Calculated properties

Q: What does LDA give for Ba2AgCd4Al3 in P-4m2?
A: The energy of formation is -0.24 eV per atom.

Q: What does PBEsol give for BaCoRhP2 in I-4m2?
A: The energy of formation is -0.95 eV per atom.